{"formula": "InMnF3", "sg": "R3m", "xc": "LAK", "average electron effective mass [m0]": 0.43}
{"formula": "SnSi2O6", "sg": "C2", "case": "-2.4% biaxial strain in the (001) plane", "xc": "DFT (PBE)", "length of lattice vector a [Å]": 9.131, "cell length b [Å]": 4.841, "c [Å]": 5.823, "volumetric mass density [g/cc]": 3.495, "mean NN distance [Å]": 1.675, "minimum first-shell distance around O [Å]": 1.637}